Compound, Case, Method, Remark, "log10 of the net rate per site in s⁻¹ at 150 °C, ignoring competing reactions", "log10 of the net rate per site in s⁻¹ at 250 °C, ignoring competing reactions", "log10 of the net rate per site in s⁻¹ at 350 °C, ignoring competing reactions"
amorphous SiO2 with 4.1 OH per nm², "reaction O-H* + Ru(EtCp)(dmpd) → O-Ru(EtCp)* + Hdmpd (Ru(EtCp)(dmpd) = (2,4-dimethylpentadienyl)(ethylcyclopentadienyl)ruthenium) at a full inhibitor layer of acetic acid (bound by AcOH + OH* → C2H3O2* + H2O; 3.4 per nm²), less one molecule per cell,, 1.45 nm² cell, gas at 10 Pa", transition-state theory on optB88-vdW//r2SCAN+rVV10, not checked against measurements; one patch of a glass that a learned potential made; the slab has a lower form; with estimated vibrations, -4.9, -4.2, -3.8